Q: What does r2SCAN+rVV10 give for HfCo6Si6 (P6/mmm)?
A: The density of states within about 0.4 eV of the Fermi level is 0.507 states/eV per atom.

Task: estimate the r2SCAN+rVV10+SOC result for a neutral Y-on-Sn antisite in Y6CoSn2 (P31m) (27-atom cell).
Answer: density of states within about 0.4 eV of the Fermi level 1.008 states/eV per atom

Q: What does revTPSS give for BaSnRhGe2 (Fmm2)?
A: The density of states within about 0.4 eV of the Fermi level is 0.418 states/eV per atom.

Q: What does DFT-LDA give for an Au dopant on a Zn site (Au_Zn) in CaPtZnAl2 (I4mm) (1 in 9)?
A: The density of states within about 0.4 eV of the Fermi level is 0.488 states/eV per atom.

Task: estimate the HSE06 hybrid DFT result for a Ti dopant on a Ta site (Ti_Ta) in SrTa2Nb2O6 (P4/mmm) (1 in 6).
Answer: density of states within about 0.4 eV of the Fermi level 0.145 states/eV per atom

Q: What does HSE06+D3(BJ) give for a Ta dopant on a Zr site (Ta_Zr) in 1T-zirconium ditelluride (P-3m1) (1 in 9)?
A: The density of states within about 0.4 eV of the Fermi level is 0.234 states/eV per atom.

Q: What does r2SCAN meta-GGA give for a S dopant on a Se site (S_Se) in Ba4BiSe2 (I41/amd) (1 in 8)?
A: The density of states within about 0.4 eV of the Fermi level is 0.646 states/eV per atom.

Q: What does OFR2 give for a Cl dopant on an O site (Cl_O) (site 2 of 3) in Ba2Ir3O8 (C2/m) (1 in 16) (remark: doubtful: the average over energy may be far from the value at the Fermi level itself, and can even change the other way)?
A: The density of states within about 0.4 eV of the Fermi level is 0.418 states/eV per atom.

Q: What does HSE06 hybrid DFT give for a Cr dopant on an Y site (Cr_Y) (15-fold site) in Mn5Si3-type Y5Si3 (1 in 20)?
A: The density of states within about 0.4 eV of the Fermi level is 0.409 states/eV per atom, the spin polarisation near the Fermi level is 3.00 %, the net spin moment of the cell is 2.922 μB and the largest spin moment on one atom is 4.026 μB.

Q: What does HISS give for a neutral Bi-on-Hf antisite (Bi_Hf) (site 1 of 2) in Hf4SnC2Bi (P-6m2) (32-atom cell)?
A: The density of states within about 0.4 eV of the Fermi level is 0.320 states/eV per atom.

Q: What does AM05 give for a neutral In-on-Ca antisite in Ca6InO8 (Fm-3m) (30-atom cell)?
A: The density of states within about 0.4 eV of the Fermi level is 0.488 states/eV per atom.

Task: estimate the HISS result for a neutral Sn vacancy (next to 2 S and 4 Se) in Sn4S3Se3Te2 (Pm) (24-atom cell).
Answer: density of states within about 0.4 eV of the Fermi level 0.034 states/eV per atom

Task: estimate the DFT-LDA result for a neutral missing Fe atom (v_Fe) (site 2 of 4) in Fe15Si (Pm-3m) (32-atom cell).
Answer: density of states within about 0.4 eV of the Fermi level 1.136 states/eV per atom, spin polarisation near the Fermi level 7.46 %, net spin moment of the cell 62.53 μB and largest spin moment on one atom 2.362 μB

Q: What does rMS-RPBEl give for a neutral Mo-on-Ta antisite (Mo_Ta) (site 1 of 2) in Ta4Mo3 (R-3m) (28-atom cell)?
A: The density of states within about 0.4 eV of the Fermi level is 0.715 states/eV per atom.

Q: What does r2SCAN meta-GGA give for VZn8 (I4/mmm)?
A: The density of states within about 0.4 eV of the Fermi level is 0.399 states/eV per atom, the spin polarisation near the Fermi level is 21.31 % and the largest spin moment on one atom is 1.968 μB.

Task: estimate the HSE06 hybrid DFT result for a Ce dopant on a La site (Ce_La) in LaRu4B4 (P42/n) (1 in 4).
Answer: density of states within about 0.4 eV of the Fermi level 0.369 states/eV per atom

Task: estimate the r2SCAN-L result for Mg2Pd5P2 (P4/mmm).
Answer: density of states within about 0.4 eV of the Fermi level 0.245 states/eV per atom

Q: What does optB88-vdW give for Ca2Pd6Sb3 (P-62m)?
A: The density of states within about 0.4 eV of the Fermi level is 0.397 states/eV per atom.

Q: What does BLYP give for MgTi5Ni6 (Immm)?
A: The density of states within about 0.4 eV of the Fermi level is 1.050 states/eV per atom.

Q: What does AM05 give for a neutral Nb-on-W antisite (Nb_W) in NbW2Mo5 (I4/mmm) (32-atom cell)?
A: The density of states within about 0.4 eV of the Fermi level is 0.494 states/eV per atom.

Task: estimate the r2SCAN+D3(BJ)+SOC result for a neutral Ru vacancy in RuIr6Ga (P4/mmm) (32-atom cell).
Answer: density of states within about 0.4 eV of the Fermi level 0.797 states/eV per atom

Q: What does r2SCAN meta-GGA give for a Sn dopant on an Al site (Sn_Al) in YAu2Al3 (P6/mmm) (1 in 18)?
A: The density of states within about 0.4 eV of the Fermi level is 0.278 states/eV per atom.

Q: What does r2SCAN+D3(BJ) give for In7GeN6As2 (P1) (close pair)?
A: The density of states within about 0.4 eV of the Fermi level is 0.081 states/eV per atom.

Task: estimate the r2SCAN meta-GGA result for Ge substituting for Ga (5-fold site) in Ca2Zn4Ga3Al (C222) (1 in 9).
Answer: density of states within about 0.4 eV of the Fermi level 0.291 states/eV per atom